Computed values

Calculations on rhombohedral Mg<sub>2</sub>Cd<sub>2</sub>HgTe<sub>5</sub> [R3m, No. 160] (at 4.5 GPa) with r²SCAN yield a lowest zone-centre optic mode frequency (negative when imaginary) of 13.19 cm-1.
Calculations on Ba2InO3F [P4/nmm] (+1% biaxial strain in the (001) plane) with PBEsol yield a lowest zone-centre optic mode frequency (negative when imaginary) of 39.77 cm-1, an average ε<sub>∞</sub> of 3.970, a n<sub>avg</sub> (long-wavelength limit, mean over directions) of 1.992 and a refractive index difference n<sub>e</sub> − n<sub>o</sub> of -0.056.
With PBEsol, we obtain for trigonal NaPbIrH<sub>6</sub> [P3m1, No. 156] a lowest zone-centre optic mode frequency (negative when imaginary) of 62.32 cm-1, an average ε<sub>∞</sub> of 6.447, a n<sub>avg</sub> (long-wavelength limit, mean over directions) of 2.539 and a refractive index difference n<sub>e</sub> − n<sub>o</sub> of -0.311.
Calculations on orthorhombic WMoRh<sub>2</sub> [Pmm2, No. 25] with PBEsol yield a lowest zone-centre optic mode frequency (negative when imaginary) of 83.28 cm-1, a λ<sub>ep</sub> of 0.471 and an electronic MFP λ<sub>e</sub> (T = 300 K) of 6.919 nm.
With PBEsol, we obtain for orthorhombic LiRhF<sub>4</sub> [Cmmm, No. 65] (+1.2% uniaxial strain along [010]) a lowest zone-centre optic mode frequency (negative when imaginary) of 61.24 cm-1.
Calculations on tetragonal Cs<sub>3</sub>Au<sub>2</sub>Br [P4/mmm, No. 123] with r²SCAN yield a lowest zone-centre optic mode frequency (negative when imaginary) of 28.97 cm-1.
Calculations on cubic Zr<sub>6</sub>PtAg [Pm-3, No. 200] with MACE-MPA-0 (machine-learned potential) yield a lowest zone-centre optic mode frequency (negative when imaginary) of 61.39 cm-1.
Calculations on trigonal AlGa<sub>3</sub>N<sub>2</sub>As<sub>2</sub> [P3m1, No. 156] with MACE-MPA-0 (machine-learned potential) yield a lowest zone-centre optic mode frequency (negative when imaginary) of 54.23 cm-1.
Calculations on L12 Pt<sub>3</sub>Ni [Pm-3m, No. 221] with MACE-MPA-0 (machine-learned potential) yield a lowest zone-centre optic mode frequency (negative when imaginary) of 109.9 cm-1.
Calculations on monoclinic Mo<sub>2</sub>S<sub>2</sub>SeTe [Cm, No. 8] (-1% biaxial strain in the (100) plane) with rVV10 yield a lowest zone-centre optic mode frequency (negative when imaginary) of 105.2 cm-1.
Calculations on BaAu2SiO3Se [P1] with PBEsol yield a lowest zone-centre optic mode frequency (negative when imaginary) of 41.06 cm-1, an average ε<sub>∞</sub> of 6.343 and a n<sub>avg</sub> (long-wavelength limit, mean over directions) of 2.518.
With HSE06, we obtain for RbBiIn2I6 [R3] a lowest zone-centre optic mode frequency (negative when imaginary) of 22.68 cm-1.
Calculations on triclinic AlGaNP [P1, No. 1] (+2.25% uniaxial strain along [100]) with PBEsol yield a lowest zone-centre optic mode frequency (negative when imaginary) of 105.5 cm-1.
Calculations on orthorhombic InGa<sub>2</sub>NAs<sub>2</sub> [Imm2, No. 44] (+3.38% shear strain between [100] and [001]) with r²SCAN yield a lowest zone-centre optic mode frequency (negative when imaginary) of 63.24 cm-1.
With PET-MAD-S 1.6+D3(BJ) (machine-learned potential), we obtain for rhombohedral fluorine (F) [R-3m, No. 166] a lowest zone-centre optic mode frequency (negative when imaginary) of 66.86 cm-1.
Calculations on Zn3TeS2 [I212121] with PBEsol yield a lowest zone-centre optic mode frequency (negative when imaginary) of 44.42 cm-1.